compound	system	theory	remark	result
slab model of the tetragonal Hf0.5Zr0.5O2 (101) surface (P42/nmc, free-standing, 3 cation layers)	indexed on a 3.6 × 3.6 × 5.2 Å cell, Hf and Zr in alternate planes, bare	r2SCAN+rVV10	this method missed its lab check; it may have no barrier to the lower form; only metastable	(d_1,2 − d_bulk)/d_bulk for cation planes numbered from the face with higher E_vac -1.9 %; (d_2,3 − d_bulk)/d_bulk for cation planes numbered from the face with higher E_vac -2.0 %
polar o-phase (Pca21) ZrO2 (101) film with 7 layers of metal ions and vacuum on both sides	polar axis c, bare	r2SCAN+rVV10	this method missed its lab check; it may have no barrier to the lower form; only metastable	Δd_1,2/d_bulk (cation layers counted from the positive-polarization face) -22.7 %; Δd_2,3/d_bulk (cation layers counted from the positive-polarization face) 9.5 %; Δd_3,4/d_bulk (cation layers counted from the positive-polarization face) -2.7 %; Δd_4,5/d_bulk (cation layers counted from the positive-polarization face) -0.5 %; Δd_5,6/d_bulk (cation layers counted from the positive-polarization face) 6.7 %; Δd_6,7/d_bulk (cation layers counted from the positive-polarization face) -11.3 %
polar o-phase (Pca21) HfO2 (001) film with 4 layers of metal ions and vacuum on both sides	polar axis c, with 2 H2O taken up on each face and 1 × (H⁺ taken off on the positive face and H⁺ added on the negative face) per 26 Å² cell	r2SCAN+rVV10	not checked against measurements	Δd_1,2/d_bulk (cation layers counted from the positive-polarization face) -0.2 %; Δd_2,3/d_bulk (cation layers counted from the positive-polarization face) -0.2 %; Δd_3,4/d_bulk (cation layers counted from the positive-polarization face) -0.6 %